1. NPtTi2Zr (space group P4/mmm, tetragonal): r2SCAN interband ε2 (3 eV) 12, interband ε2 (5 eV) 8.2
2. N2S3Tm4 (space group C2/m, monoclinic): r2SCAN hole mass (at 9° from the normal to the ab plane) 0.32 m_e, hole mass (along b) 1.2 m_e, hole mass (at 9° from a) 3.6 m_e
3. C20H10F2N2O2 (space group P-1): r2SCAN+rVV10 hole mass (at 12° from [101]) 1.9 m_e, hole mass (at 11° from [110]) 12 m_e
4. Rb2NaCo(CN)6 (space group P21/c): r2SCAN hole mass (at 4° from the normal to the ab plane) 14 m_e, hole mass (at 4° from a) 15 m_e, hole mass (along b) 16 m_e
5. CaY4Se5 (space group I4/m): r2SCAN permittivity at 633 nm (ε1) -3.4, permittivity at 633 nm (ε2) 1.7
6. Ba(O2)F3 (space group P-1): r2SCAN+rVV10 electron mass within layers 37 m_e, electron density of states mass 24 m_e, effective density of conduction states at 300 K 3e+21 per cm³, distance to the next conduction band of its spin 0.01 eV, hole mass 8.7 m_e, hole mass within layers 5.8 m_e
7. Ba3Mg3Ag8 (space group Immm): r2SCAN resistivity times mean free path along worst axis 28.7 ×10⁻¹⁶ Ω m²
8. CrSiV6 (space group Amm2, orthorhombic): r2SCAN resistivity times mean free path along worst axis 16.9 ×10⁻¹⁶ Ω m²
9. GeS5Y6 (space group C2/m, monoclinic): r2SCAN formation energy -2.11 eV per atom
10. Fr2ReCl6 (space group Fm-3m): r2SCAN+rVV10 field gradient Vzz (Fr) 0.091 ×10²¹ V/m², field gradient's asymmetry (Fr) 0.00, field gradient Vzz (Cl) 14.7 ×10²¹ V/m², field gradient's asymmetry (Cl) 0.00, quadrupole coupling size (Cl) 29.0 MHz, highest NQR line (Cl) 14.5 MHz
11. Al2Te2Zr5 (space group Cmce, orthorhombic): r2SCAN mean Bader basin volume (Zr) 17.6 Å³, mean Bader basin volume (Al) 22.4 Å³, mean Bader basin volume (Te) 32.2 Å³
12. O4SeZn (space group Pmn21, orthorhombic): r2SCAN shifted to the HSE06 gap refractive index at long wavelengths 1.84, electronic permittivity 3.39, refractive index at 589 nm 1.87, birefringence at long wavelengths 0.066, birefringence at 589 nm 0.070, Abbe number 45
13. Na7PaS6 (space group R3): r2SCAN electron density of states mass 27 m_e, effective density of conduction states at 300 K 3.6e+21 per cm³, distance to the next conduction band 0.21 eV, hole mass 8.8 m_e, hole density of states mass 14 m_e, effective density of valence states at 300 K 1.3e+21 per cm³
14. CSc2SiY (space group P4/mmm, tetragonal): r2SCAN reflectance (450 nm) 41 %, reflectance (550 nm) 43 %, reflectance (633 nm) 45 %, reflectance (650 nm) 44 %
15. C12H13BN8 (space group P21, monoclinic): HSE06 theoretical band gap 5.16 eV
16. PtSb (space group P21/m, monoclinic): r2SCAN plasma frequency 7.10 eV, rms Fermi velocity 9.39 ×10⁵ m/s, resistivity times mean free path 9.92 ×10⁻¹⁶ Ω m², lowest plasma frequency 6.16 eV, highest plasma frequency 8.10 eV, resistivity times mean free path along best axis 7.83 ×10⁻¹⁶ Ω m²
17. CsO5Sr2Ta (space group Immm, orthorhombic): r2SCAN nearest neighbours (Ta–O) 2.00 Å, nearest neighbours (Sr–O) 2.49 Å, nearest neighbours (Cs–O) 3.14 Å
18. Ba2Cu3AmO6 (space group P4/mmm): HSE06 theoretical band gap 1.70 eV
19. BFe4Gd (space group P6/mmm, hexagonal): r2SCAN states at the Fermi level 0.39 per eV per atom
20. Cr2F11FrRa2 (space group I4/mmm, tetragonal): r2SCAN+U sizes of spin moments (with spin-orbit coupling, Cr) 2.40 μB
21. Au2O3Rb8 (space group C2/m, monoclinic): r2SCAN+rVV10 mean electron effective mass 0.51 electron masses
22. Cr3FeRh4 (space group I4/mmm, tetragonal): r2SCAN mean Bader basin volume (Cr) 10.3 Å³, mean Bader basin volume (Fe) 10.7 Å³, mean Bader basin volume (Rh) 16.4 Å³
23. Fr2In2As2O (space group C2/m): r2SCAN+rVV10 shifted to the HSE06 gap theoretical onset above band gap 0.05 eV, onset of direct absorption at 10 per μm 2.63 eV, direct absorption at 589 nm 4.8 per μm, efficiency of an ideal solar cell 0.5 μm thick by direct absorption 29.7 %
24. Ni3TaZn2 (space group P4/mmm, tetragonal): r2SCAN formation energy -0.23 eV per atom
25. Al8DyMn4 (space group I4/mmm, tetragonal): r2SCAN (remark: With all its spins parallel, the crystal lies 23 meV per spin above this order in r2SCAN, which is far less than in the model. So its spins don't follow the model, and none of these values can be relied on) mean field temperature without 4f moments 1040 K, Curie Weiss temperature without 4f moments -862 K, magnon bandwidth 326 meV, fastest magnon speed 110 km/s
26. GeIrMnMo (space group F-43m, cubic): r2SCAN volume 14.1 Å³ per atom
27. Y2Pd3Au3 (space group R32): r2SCAN (remark: elastically unstable) elastic constant (C11) 108 GPa, elastic constant (C12) 144 GPa, elastic constant (C13) 109 GPa, elastic constant (C33) 127 GPa, elastic constant (C44) 35.6 GPa, elastic constant (C14) 39.8 GPa
28. BaF8Tl2W (space group P-1, triclinic): HSE06 theoretical band gap 2.21 eV
29. AgGeO6Te (space group C2/c, monoclinic): r2SCAN electrons per atom (filled shells, Ag 4d) 9.4, band centre from the valence band top (filled shells, Ag 4d) -2.52 eV, electrons per atom (filled shells, Ge 4s) 0.6, band centre from the valence band top (filled shells, Ge 4s) -8.14 eV, electrons per atom (filled shells, Ge 4p) 0.9, band centre from the valence band top (filled shells, Ge 4p) -5.09 eV
30. PbGeF6 (space group R-3): r2SCAN+SOC valence spin splitting 0.00 meV, valence spin splitting coefficient α 0.00 eV Å, conduction spin splitting 0.00 meV, conduction spin splitting coefficient α 0.00 eV Å
31. AlGaHgS2Se2 (space group C2, monoclinic): r2SCAN+rVV10 electrons per atom (filled shells, Hg 5d) 9.9, band centre from the valence band top (filled shells, Hg 5d) -6.15 eV, electrons per atom (filled shells, Ga 4s) 1.0, band centre from the valence band top (filled shells, Ga 4s) -7.26 eV, electrons per atom (filled shells, Ga 4p) 1.7, electrons per atom (filled shells, Al 3p) 1.7
32. As2La3P (space group Immm, orthorhombic): r2SCAN+rVV10 bulk modulus 74 GPa